First-principles data

InZr4C2Te (space group No. 187) was studied in r2SCAN meta-GGA, where its single-crystal elastic constant C11 equals 254 GPa, its single-crystal elastic constant C12 equals 65.9 GPa, its single-crystal elastic constant C13 equals 73.9 GPa, its single-crystal elastic constant C33 equals 245 GPa and its single-crystal elastic constant C44 equals 91.3 GPa.